Computed values

We ran DD-RSH-CAM on a hydrogen interstitial defect in ZnBe<sub>3</sub>Te<sub>4</sub> (P-43m) and found that its transition level above valence band (+1/-1) is 0.90 eV and its transition level below conduction band (+1/-1) is 2.11 eV.